Calculated properties

Compound, System, Functional, Remark, Result
"fluorinated wurtzite ZnO(10-10), with 11.9 F per nm²", "surface F atom (bonded to 3 Zn; 3.2 Å below the adsorbate-free surface's top heavy atom) beside reacted HCOOH (split into CHO2 (on Zn) and H (on O)), coverage 0.75 × 10¹⁴ cm⁻²", r2SCAN on r2SCAN+rVV10 geometries, "the surface is metastable, as it has a lower form; other products may be lower", net Bader charge of the fluorine atom in the ground state -0.79 e; atoms-in-molecules (AIM) charge on F with the core vacancy present and its charge counted -0.07 e
Mo-substitutional Ge in freestanding ML 2H-MoS2, -, rev-vdW-DF2, not checked against measurements, formation energy when neutral (from diamond-structure Ge and bcc Mo) 5.22 eV
"Si3N4(0001) (β phase, NH2: 6.0 nm⁻², NH: 6.0 nm⁻²)", "O atom (in O2; bonded to O, and to Si of the surface; accepting an H bond from N) of reacted O3 (split into O2 (on Si) and H2NO (with NH2 from the slab, with no bond to the surface)), coverage 0.67 × 10¹⁴ cm⁻²", PBEsol ΔSCF on r2SCAN+rVV10 geometries, "not checked against measurements; other products may be lower; less sure, as electrons probably drifted into a level that the hole pulls down", ΔBE(O 1s) vs. O bonded to O in O3(g) -4.94 eV
SiO2 over Si3N4, Si atom (bonded to 3 O at 1.65 Å; 1.3 Å from the defect's centre; 0.8 Å into the amorphous SiO2 from the interface) at an O vacancy (charge 0; 0.4 Å into the amorphous Si3N4 from the interface) in a stack, PBEsol ΔSCF on HSE06 geometries, atoms' shifts narrowly missed their lab check; one small model of the interface; the frozen core made Si's shifts 12% too large in test molecules; includes this model's interface dipole, "ΔBE(Si 2p) vs. the interior mean of defect-free amorphous Si3N4 0.67 eV; initial-state component of the Si 2p binding-energy shift, referenced to the average peak position inside the pristine a-Si3N4 0.62 eV; ΔBE(Si 2p), final-state component, w.r.t. avg. BE inside defect-free a-Si3N4 0.05 eV"